First-principles data

Formula & Space group & Case & Functional & Remark & Result \\
\hline
CoIrMn₂ & C2/m & external pressure of 7.5 GPa & WC & not the ground state & DOS within ~0.2 eV of EF 1.457 states/eV per atom; Fermi-surface average of vF 2.864 10⁵ m/s; maximum site-projected spin moment 0.000 μB \\
zirconium(I) bromide (ZrBr) & R3̄m & - & PBE+D2 & doubtful & DOS within ~0.2 eV of EF 0.199 states/eV per atom \\